Computed values

crystal & space group & experimental value & theory & result \\
\hline
ZrTi$_{5}$N$_{6}$ & C2/m, monoclinic & - & DFT (r2SCAN) & crystal density 5.77 g/cm3; energy relative to competing phases 39 meV/atom; cohesive energy per atom 6.73 eV per atom; N(E$_{F}$) 0.42 per eV per atom \\
Sc$_{2}$Cu$_{17}$ & P6$_{3}$/mmc, hexagonal & - & DFT (r2SCAN) & crystal density 7.95 g/cm3; energy relative to competing phases 37 meV/atom; cohesive energy per atom 3.98 eV per atom; N(E$_{F}$) 0.45 per eV per atom \\
Sc$_{3}$MgC$_{4}$ & Immm, orthorhombic & - & DFT (r2SCAN) & crystal density 3.55 g/cm3; energy relative to competing phases 30 meV/atom; cohesive energy per atom 5.99 eV per atom; N(E$_{F}$) 0.24 per eV per atom \\
La$_{3}$Co$_{2}$Al$_{3}$ & C2/m, monoclinic & - & DFT (r2SCAN) & crystal density 5.74 g/cm3; energy relative to competing phases 60 meV/atom; cohesive energy per atom 4.34 eV per atom; N(E$_{F}$) 0.49 per eV per atom \\
AgSbSe$_{3}$ & Pnma, orthorhombic & - & r2SCAN+rVV10 & crystal density 6.05 g/cm3; cohesive energy per atom 2.93 eV per atom; N(E$_{F}$) 0.109 per eV per atom \\
TlHoTe2 & R-3m & density = 7.48 g/cm³ (α-NaFeO2 type, X-ray density) & r2SCAN+rVV10 & crystal density 7.70 g/cm3; energy relative to competing phases -52 meV/atom \\
CaPdF$_{6}$ & R$\bar{3}$, rhombohedral & density = 3.81 g/cm³ (LiSbF6 type, X-ray) & r2SCAN+rVV10 & crystal density 3.98 g/cm3; energy relative to competing phases -74 meV/atom; cohesive energy per atom 4.05 eV per atom \\
Ti$_{2}$PSe & P$\bar{6}$m2, hexagonal & - & DFT (r2SCAN) & crystal density 5.11 g/cm3; cohesive energy per atom 5.07 eV per atom; N(E$_{F}$) 0.616 per eV per atom \\
ordered MgSn$_{0.875}$Ge$_{0.125}$As$_{2}$ & I$\bar{4}$, tetragonal & - & HSEsol & crystal density 4.47 g/cm3; energy relative to competing phases 4 meV/atom \\
Zr4TlC3 & P63/mmc & - & DFT (PBEsol) & crystal density 8.16 g/cm3; energy relative to competing phases 3 meV/atom; N(E$_{F}$) 0.25 per eV per atom \\
Rb2WO4 & C2/m & - & DFT (r2SCAN) & crystal density 4.86 g/cm3; energy relative to competing phases -122 meV/atom; cohesive energy per atom 5.34 eV per atom \\
BaPtAl$_{6}$ & Imm2, orthorhombic & - & DFT (r2SCAN) & crystal density 5.08 g/cm3; energy relative to competing phases 57 meV/atom; cohesive energy per atom 4.14 eV per atom; N(E$_{F}$) 0.35 per eV per atom \\
YPdGa & Pnma, orthorhombic & - & DFT (r2SCAN) & crystal density 7.49 g/cm3; energy relative to competing phases -44 meV/atom; cohesive energy per atom 4.63 eV per atom; N(E$_{F}$) 0.56 per eV per atom \\
Sm$_{2}$HgO$_{4}$ & C2/m, monoclinic & - & hybrid DFT (HSE06) & crystal density 8.41 g/cm3; energy relative to competing phases -46 meV/atom \\
PrLuO$_{3}$ & Pnma, orthorhombic & - & DFT (r2SCAN) & crystal density 8.34 g/cm3; energy relative to competing phases 1 meV/atom \\
KAg$_{2}$PS$_{4}$ & I$\bar{4}$2m, tetragonal & - & r2SCAN+rVV10 & crystal density 3.89 g/cm3; energy relative to competing phases -22 meV/atom; cohesive energy per atom 3.48 eV per atom \\
Bi$_{8}$CuIn$_{3}$Nb$_{4}$O$_{28}$ & P1, triclinic & - & DFT (r2SCAN) & crystal density 7.69 g/cm3; energy relative to competing phases 23 meV/atom; cohesive energy per atom 4.94 eV per atom \\
La$_{3}$Ga$_{4}$Ge$_{4}$ & P2/m, monoclinic & - & r2SCAN+rVV10 & crystal density 6.43 g/cm3; energy relative to competing phases 13 meV/atom; cohesive energy per atom 4.44 eV per atom; N(E$_{F}$) 0.14 per eV per atom \\
NiIr$_{3}$Sb$_{8}$ & P2/m, monoclinic & - & DFT (r2SCAN) & crystal density 9.95 g/cm3; energy relative to competing phases 49 meV/atom; cohesive energy per atom 4.21 eV per atom; N(E$_{F}$) 0.30 per eV per atom \\
Tl$_{2}$Cu$_{2}$SnTe$_{4}$ & Ibam, orthorhombic & - & r2SCAN+rVV10 & crystal density 7.22 g/cm3; energy relative to competing phases 54 meV/atom; cohesive energy per atom 3.10 eV per atom; N(E$_{F}$) 0.23 per eV per atom \\
Zn$_{15}$RuO$_{16}$ & P1, triclinic & - & DFT (r2SCAN) & crystal density 5.79 g/cm3; energy relative to competing phases 90 meV/atom; cohesive energy per atom 3.81 eV per atom \\
Bi$_{4}$Se$_{3}$ & R$\bar{3}$m, rhombohedral & - & r2SCAN+D4 & crystal density 8.16 g/cm3; energy relative to competing phases 9 meV/atom; N(E$_{F}$) 0.09 per eV per atom \\
InSiAs & Imm2, orthorhombic & - & r2SCAN+rVV10 & crystal density 4.80 g/cm3; energy relative to competing phases 93 meV/atom; cohesive energy per atom 3.66 eV per atom \\
monoclinic GdLi3Br6 & C2 & - & r2SCAN+rVV10 & crystal density 4.22 g/cm3; energy relative to competing phases 16 meV/atom; cohesive energy per atom 3.68 eV per atom \\